Calculated properties

formula, space group, functional, remark, hole effective mass (harmonic mean over directions) [m_0]
CaZnAsI, #25, PBEsol, doubtful, 1.741